Computed values

According to r²SCAN, the intrinsic stacking fault on (111) in a random fcc Cu0.917Al0.083 alloy (without segregation) (remark: rough) has an expansion perpendicular to the fault plane of 0.00 Å.
According to optB88-vdW//rev-vdW-DF2, adsorbed SiN on Al-terminated Al₃Ti(110) (remark: the same calculation in rev-vdW-DF2 missed its lab check) has a ΔE_f (vs. NH₃(g), SiH₄(g), H₂(g)) of -0.86 eV.
At the transition-state theory on HSE06-D3(BJ)//r²SCAN+rVV10 level, the reaction O-H* + MoO2Cl2 → O-MoO2Cl* + HCl at a full inhibitor layer of hexamethyldisilazane (bound by SiMe3(NHSiMe3) + H* → SiC3H9* + SiC3H11N; 2.8 per nm²) on amorphous SiO2 with 4.1 OH per nm² (1.45 nm² cell, gas at 10 Pa) (remark: not checked against measurements; one patch of a glass that a learned potential made; the slab has a lower form; with estimated vibrations) shows a log10 of the net rate per site in s⁻¹ at 250 °C, for this reaction in the absence of competing ones of -7.6, a log10 of the net rate per site in s⁻¹ at 400 °C, for this reaction in the absence of competing ones of -6.2 and a log10 of the net rate per site in s⁻¹ at 550 °C, for this reaction in the absence of competing ones of -5.2.
At the rev-vdW-DF2//PBE0-D3(BJ) level, the gas-phase reaction CH3CHNH → CH3CN + H2 (remark: the same calculation in ωB97M-V missed its lab check on main-group barriers) shows a ΔH‡_298 (single step) of 352.6 kJ mol⁻¹.
At the r²SCAN ΔSCF on r²SCAN+rVV10 geometries level, a C atom (in C6H19N2Si, which has no bond to the surface; bonded to 3 H and Si; C-Si 1.87 Å) of reacted SiMe2(NMe2)2 (turned into C6H19N2Si (with H from the slab, with no bond to the surface)) on Ru(0001), with a full layer of H in fcc hollows (coverage 0.99 per nm²) (remark: not checked against measurements; other products may be lower) shows an initial-state part of the C 1s shift (relative to C bonded to 3 H and Si in gaseous SiMe2(NMe2)2, after adding the adsorbate-free surface's work function) of 3.03 eV.
At the r²SCAN+rVV10 level, the etch step (*N)2(*NH)Si(NH2) + H2O(g) → (*N)2(*NH)Si(OH) + NH3(g) (H2O replacing NH2) on β-Si₃N₄(0001) with 6.0 × 10^14 cm⁻² NH₂ and 6.0 × 10^14 cm⁻² NH (in-plane supercell area: 1.50 nm2) (remark: this method missed its lab check on barriers) shows a barrier height measured from the adsorbed state of 1.57 eV, a transition-state energy relative to the separated reactants of 1.12 eV and a backward barrier from the adsorbed product state of 2.13 eV.
At the LAK on r²SCAN geometries level, a Zn atom (bonded to 3 O and 1 H; to 4 O without the defect; 1.66 Å from the defect) at interstitial H (charge -1; as H on metal; nearest metals Zn at 1.6 Å, Zn at 1.7 Å, Zn at 2.9 Å, In at 2.9 Å and Ga at 3.0 Å) in amorphous In-Ga-Zn oxide (In:Ga:Zn = 5:1:3) (remark: such values missed their lab check; a learned potential made the glass; usually not the lowest form at this charge; the sign means little, as η is near 1) shows a ⁶⁷Zn C_Q of 17.1 MHz.
According to r²SCAN-D4/SMD//B3LYP-D4 with 12 explicit outer waters, the complexation of aqueous [Si(OH)₄] by C₂H₅NO₂ to form [Si(C₂H₄NO₂)(OH)₃] with loss of H₂O (ligand, in any protonation state: glycinate) (remark: not checked against measurements, and ωB97M-V/SMD's mean absolute error on binding constants is 1.8 log units) has a log K_eq at 25 °C of -9.6.
According to HSE06 on r²SCAN geometries, an O atom (bonded to 3 In and 1 Ga; 3.30 Å from the defect) at interstitial H (charge -1; as a hydroxyl; nearest metals Zn at 2.5 Å, Ga at 2.5 Å, In at 2.7 Å, In at 2.8 Å and Ga at 3.0 Å) in amorphous In-Ga-Zn oxide (In:Ga:Zn = 3:2:1) (remark: such values missed their lab check; a learned potential made the glass; metals trap two of the electrons, and in HSE06 such forms are almost never as stable as charge +1) has a ¹⁷O quadrupole coupling C_Q (eQV_zz/h) of 2.92 MHz.
At the LAK on r²SCAN geometries level, an O atom (bonded to 4 Ga; 3.25 Å from the defect) at interstitial H (charge -1; as a hydroxyl; nearest metals Ga at 2.3 Å, Ga at 2.5 Å, Ga at 2.6 Å, Ga at 2.9 Å and Ga at 3.2 Å) in Ga₂O₃ in the amorphous state (remark: such values missed their lab check; a learned potential made the glass; metals trap two of the electrons, and in HSE06 such forms are almost never as stable as charge +1; includes a lasting rearrangement of the glass) shows a ¹⁷O quadrupole coupling C_Q (eQV_zz/h) of -1.79 MHz.
At the a collision-limit estimate on ωB97M(2)//PBE0-D3(BJ) level, the gas-phase reaction FeCpH(CO)2 → FeCp(CO)2 + H (remark: not checked against measurements; far from the other functionals) shows an upper bound on log10(k∞/s⁻¹) at 200 °C of -18.3, an upper bound on log10(k∞/s⁻¹) at 300 °C of -12.1 and an upper bound on log10(k∞/s⁻¹) at 400 °C of -7.8.
At the LDA level, polar orthorhombic (Pca21) HfO2 with Al on 12.5% of the cation sites, Ge on 6.25% of the cation sites and compensating vacancies on 3.12% of the O sites (stress-free, one quasi-random Hf26Al4Ge2O62 cell, single domain, axis 1 the long one and 3 along the polarization as counted from fluorite) (remark: not checked against measurements; the polar phase is strongly distorted; uncertain, as one strain is very soft) shows a d33 of -1.3 pm/V, a d31 of 0.1 pm/V, a d32 of -1.9 pm/V, a d15 of 1.4 pm/V and a d24 of 12.9 pm/V.
At the r²SCAN level, the 13 O atoms (those within 4 Å of the defect) at interstitial H (charge -1; as H on metal; nearest metals Zn at 1.5 Å, In at 2.0 Å, In at 3.3 Å, Zn at 3.6 Å and In at 3.7 Å) in amorphous indium gallium zinc oxide with an atomic ratio of In:Ga:Zn = 1:1:2 (remark: not checked against measurements; a learned potential made the glass; usually not the lowest form at this charge; includes a lasting rearrangement of the glass; without the cell's charged background, about 0.2 eV higher per unit of positive charge) shows a mean O 1s binding energy shift in the initial-state approximation, relative to the same atoms without the defect of -0.14 eV.
At the RPBE//rev-vdW-DF2 level, the reaction PH* → H* + P* on Mo/N-terminated β-Mo2N(001) (remark: not checked against measurements; the program warned about an electronic state) shows a ΔE of reaction with adsorbates at infinite separation of -0.46 eV.
According to harmonic transition-state theory on optB88-vdW//rev-vdW-DF2, the Langmuir–Hinshelwood step NbBr* + H* → Nb* + HBr* on Si-terminated NbSi₂(101̄2) (remark: the same calculation in rev-vdW-DF2 missed its lab check on barriers; the surface itself rearranges; only an estimate, as no saddle converged) has a base-10 logarithm of the per-site reverse rate constant in s⁻¹ at 300 °C and unit coverages of 12.9.
According to HSE, polar orthorhombic (Pca21) ZrO2 with Gd on 12.5% of the cation sites and F on 6.25% of the anion sites (stress-free, one quasi-random Zr28Gd4O60F4 cell, single domain, axis 1 the long one and 3 along the polarization as counted from fluorite) (remark: not checked against measurements) has a second-order elastic constant C44 of 80 GPa, a second-order elastic constant C55 of 72 GPa and a second-order elastic constant C66 of 104 GPa.
According to r²SCAN+rVV10, NiAl(110) slab, initially bare, with S surface coverage of 13.0 atoms per square nanometre (in-plane supercell area: 0.92 nm2) (remark: a rebuilt layer, which a real surface needn't reach) has a mean Bader charge (added S bonded to 2 Al and 3 Ni, with at least one of those over 0.6 Å above it) of -1.20 e, a mean S-Ni bond length (added S bonded to 2 Al and 3 Ni, with at least one of those over 0.6 Å above it) of 2.252 Å and a mean S-Al bond length (added S bonded to 2 Al and 3 Ni, with at least one of those over 0.6 Å above it) of 2.417 Å.
At the r²SCAN with HSE06 band edges level, the point defect Tiᵢ in c-BP (remark: a lower state may be missing) shows a maximum stable charge state of 2 e and a minimum stable charge q_min of -1 e.
According to r²SCAN + Boltzmann transport, fcc Cu(110) with 3.7 Cl atoms per nm², deposited at random and annealed (mean of 2 samples, 108 Å² surface cell) (remark: this method missed its lab check) has a 1 - p (0 for a specular surface) of 0.345, a direction-averaged (ρ − ρ_bulk)·d per surface of a thick film of 4.54 μΩ cm nm, an excess resistivity × film thickness per surface, thick-film limit, for current flow along [11̄0] of 4.51 μΩ cm nm and an excess resistivity × film thickness per surface, thick-film limit, for current flow along [001] of 4.57 μΩ cm nm.
At the rev-vdW-DF2 level, carbon interstitial in the subsurface region of θ-CuAl₂(001) (Al-terminated) (C coverage of 1.4 atoms/nm², most favorable site 2.15 to 4.3 Å beneath the surface) shows a C height above the topmost atoms of the clean surface of -3.58 Å, a closest carbon–aluminum contact distance of 1.98 Å and a Bader net atomic charge Q(C) of -2.76 e.
According to rev-vdW-DF2, an ordered monolayer of the thiol C8H18S (R-SH → RS* + H*, R = octyl, H* on a surface anion) on bare monoclinic WO3(001) (3.69 molecules per nm², 2 per cell) (remark: protons moved, so the layer isn't quite the equation's product) has a count of tail torsion angles in the gauche state of 0 per cell, an average number of molecule–surface bonds of 1 per molecule and an average S(molecule)–W(surface) bond distance of 2.86 Å.
According to ωB97M-V/SMD//B3LYP-D4, the third intermediate in the aqueous cleavage of the Si-O bond of SiF3-OSi(NH2)3 (a cluster model of silicon oxynitride) by HF (3 further explicit waters, etchant at 1 mol/L, associative path; at this point: adduct) has a Si(central)–O(leaving) Wiberg index of 0.49, an intrinsic atomic orbital partial charge on the central silicon atom of 1.96 e and an IAO charge on the leaving O of -1.00 e.
According to LAK with a full core hole on r²SCAN geometries, the mean spectrum of 8 random O atoms in amorphous indium gallium zinc oxide with an atomic ratio of In:Ga:Zn = 1:1:4 (pristine, quenched model 1, 1 eV broadening, energies calibrated against the measured ZnO peak) (remark: not checked against measurements; a learned potential made the glass) has an O K-edge XANES peak cross-section (only peak) of 0.88 Mb.
At the DLPNO-CCSD(T)/CBS//B3LYP-D4 plus ωB97M-V/SMD solvation level, Ga–P bond oxidation in Ga(OH)₂(H₂O)-PH₂ (GaP cluster model) by aqueous H₂O₂ (3 addl. explicit H2O, 1 M etchant, alt. path (not lowest found), stepwise oxidation) (remark: this method missed its lab check; the metal has fewer neighbors than in many solids, so may react far more easily than its film; the metal may hold too few waters; ωB97M-V's barriers on metals are below measured ones) shows a Gibbs free energy barrier at 25 °C (largest rise from the reactants or any preceding minimum) of 98.3 kJ mol⁻¹.